Simulation summary

crystal; system; functional; remark; pre-modification mean ICOHP of the Cu-Cu back bonds that survive, at surface Cu that becomes bonded to 1 added S [eV]; bond-averaged ICOHP for intact back bonds from surface Cu with 1 added S to neighboring Cu, after modification [eV]
S adsorbed on clean Cu(100), coverage 1.0 nm⁻²; cell area 1.01 nm²; r2SCAN+rVV10; from a provisional projection; -0.91; -0.81